Computed values

[GGA-PBEsol] MnSb2F12, sheet: electron affinity = 6.2 eV
[r²SCAN] ordered SnS1.8Se0.2, sheet (remark: doubtful): electron affinity = 5.2 eV
[HSE] ordered In0.5Ga0.5S, sheet, biaxial in-plane strain ε = -0.5% (remark: doubtful): electron affinity = 3.9 eV
[PW91] Bi3SbS6, sheet (remark: doubtful): electron affinity = 5.1 eV